First-principles data

Ho2Zn(SO4)2(TeO3)2 (P-1) by DFT (r2SCAN) → electron band mass 2.70 m_e
Tl3PmDy2S6 (C2/m) by r2SCAN+rVV10 → electron band mass 0.98 m_e